Computed values

Formula; Space group; Case; Functional; Remark; Result
NbAu2Ag; P4/mmm; (110) surface, 8.1 Å film; DFT-LDA; doubtful: it includes the strain energy of another functional's geometry; surface energy 2.02 J/m²
YAlN2 (yttrium aluminum nitride); P4/mmm; -; HLE16; -; harmonic mean of the directional hole effective masses 0.288 mₑ